With r2SCAN+rVV10, we obtain for RbPdAsS4 [I4/mcm] an arsenic 4p occupation number per atom of 2.7, a sulfur 3p occupation number per atom of 4.6 and a centre of gravity of the occupied S 3p states with respect to the top of the valence band of -2.60 eV.
With r2SCAN+U, we obtain for trigonal Mg2Mn2Ta2O9 [P-3c1, no. 165] a calculated band-gap energy of 3.36 eV.
Calculations on monoclinic C7H7BO3 [Cc, no. 9] with r2SCAN+rVV10 yield a valence-band separation E_v1 − E_v2 of 0.17 eV.
Calculations on rhombohedral Y6Al7 [R-3m, no. 166] with r²SCAN yield a μ_0M of 0.049 T and a spin polarization ratio at the Fermi level of -18 %.
Calculations on monoclinic AgCrP2S6 [P2/c, no. 13] with r2SCAN+rVV10 yield an in-plane m_e* of 5.0 mₑ, an electron density-of-states effective mass of 6.2 mₑ, an effective density of states in the conduction band at 300 K of 3.8e+20 cm⁻³, a separation between the lowest conduction band and the next one of the same spin of 0.00 eV, an effective mass of a hole (m*_h) of 2.0 mₑ and an in-plane m_h* of 2.0 mₑ.
With r2SCAN+rVV10 shifted to the HSE06 gap, we obtain for CaCd5Cl12 [C2/m] an index of refraction at 589 nm for light polarized perpendicular to the ab-plane of 1.82, a refractive index along the b axis at 589 nm of 1.86 and a refractive index at 589 nm for light polarized along a of 1.86.
With r²SCAN, we obtain for tetragonal Pd12Al3Sb [P4/mmm, no. 123] an antimony 5p occupation number per atom of 3.0 and a band center ε_5p − E_F of occupied Sb states of -4.91 eV.
Calculations on rhombohedral BaHfBi2 [R-3m, no. 166] with HSE06 yield a calculated band-gap energy of 0.00 eV.
Calculations on orthorhombic CsUPuO6 [Imma, no. 74] with r²SCAN yield a μ_0M of 0.20 T.
With r2SCAN+U, we obtain for monoclinic Ac2NiScO6 [C2/m, no. 12] an actinium 5f occupation number per atom of 0.4, a centre of gravity of the occupied Ac 5f states with respect to the top of the valence band of -2.33 eV, an oxygen 2p occupation number per atom of 4.8 and a centre of gravity of the occupied O 2p states with respect to the top of the valence band of -2.32 eV.
With r²SCAN, we obtain for monoclinic YRhAs [P21/m, no. 11] a heat of formation of -1.23 eV/atom.
With r²SCAN, we obtain for BiCuO2 [R-3m] an electron band mass of 0.43 mₑ.